formula & symmetry & method & remark & E_mix (ref. KBi₂ and KPb₂, both Fd3̄m) [meV per atom] \\
\hline
KBiPb & Imma & PET-OMat-S (machine-learned potential) & doubtful: the cell and its end members may not have kept one structure & -19.07 \\
Bi₃K₂Pb & R3̄m, no. 166 & DFT-r2SCAN & doubtful: the cell and its end members may not have kept one structure & -9.939 \\